First-principles data

formula; system; functional; average Bader charge of Pr [e]; average Bader charge of Zr [e]; average Bader charge of O [e]
antipolar orthorhombic (Pbca) ZrO2 with Pr on 18.8% of the cation sites and compensating vacancies on 4.69% of the O sites; stress-free, one quasi-random Zr26Pr6O61 cell; r2SCAN+rVV10; 2.22; 2.67; -1.36